Computed values

Task: estimate the HSE06@PBE result for a (11-20)-oriented surface of trigonal CdS<sub>2</sub>SeZn<sub>2</sub> in P3m1 (thickness t = 5.9 Å).
Answer: electron affinity (EA) 3.60 eV

Q: What does RPBE give for a (110)-oriented surface of anatase (O<sub>2</sub>Ti) (thickness t = 4.0 Å)?
A: The electron affinity (EA) is 3.93 eV.
Measurements on O2Ti (anatase, I41/amd) find an electron affinity of 3.9 eV.

Task: estimate the r²SCAN result for the (110) surface of ZnTe in F-43m (8.7 Å film).
Answer: electron affinity (EA) 3.13 eV
As measured, ZnTe (F-43m) has an electron affinity of 3.5 eV (300 K).

Task: estimate the vdW-DF-C09 result for a free-standing 2D crystal of trigonal ordered GaSe<sub>0.5</sub>S<sub>0.5</sub> in P-3m1 (1 layer thick) (remark: doubtful).
Answer: electron affinity (EA) 3.56 eV